DFT results

When Cu1 Sb2 Sc6 (No. 189) is calculated with r2SCAN, the imaginary part of the interband dielectric function at 3 eV is 11 and the imaginary part of the interband dielectric function at 5 eV is 7.2.
When Ca3Y3MgSe8 (R-3m) is calculated with r2SCAN+rVV10, the imaginary part of the interband dielectric function at 3 eV is 0.42 and the imaginary part of the interband dielectric function at 5 eV is 5.2.
When Cu2 Pt1 Zn1 (No. 59) is calculated with r2SCAN, the imaginary part of the interband dielectric function at 3 eV is 9.1 and the imaginary part of the interband dielectric function at 5 eV is 6.3.
We ran r2SCAN on Ga1 N1 Sc1 Ti2 (No. 123) and found that its imaginary part of the interband dielectric function at 3 eV is 17 and its imaginary part of the interband dielectric function at 5 eV is 7.6.
We ran r2SCAN+rVV10 on Al1 Ca1 Ir1 Sr1 (No. 160) and found that its imaginary part of the interband dielectric function at 0.5 eV is 78, its imaginary part of the interband dielectric function at 0.75 eV is 48, its imaginary part of the interband dielectric function at 1 eV is 16, its imaginary part of the interband dielectric function at 1.25 eV is 8.6, its imaginary part of the interband dielectric function at 1.5 eV is 5.4 and its imaginary part of the interband dielectric function at 2 eV is 11.
We ran r2SCAN on Cu1 In1 Sn2 (No. 160) and found that its imaginary part of the interband dielectric function at 0.5 eV is 76, its imaginary part of the interband dielectric function at 0.75 eV is 92, its imaginary part of the interband dielectric function at 1 eV is 78, its imaginary part of the interband dielectric function at 1.25 eV is 49, its imaginary part of the interband dielectric function at 1.5 eV is 31 and its imaginary part of the interband dielectric function at 2 eV is 19.
When PdCu4 (P42/m) is calculated with r2SCAN, the imaginary part of the interband dielectric function at 0.5 eV is 36, the imaginary part of the interband dielectric function at 0.75 eV is 21, the imaginary part of the interband dielectric function at 1 eV is 28, the imaginary part of the interband dielectric function at 1.25 eV is 20, the imaginary part of the interband dielectric function at 1.5 eV is 18 and the imaginary part of the interband dielectric function at 2 eV is 14.
When La3 Si3 Zn2 (No. 63) is calculated with r2SCAN, the imaginary part of the interband dielectric function at 3 eV is 13 and the imaginary part of the interband dielectric function at 5 eV is 9.6.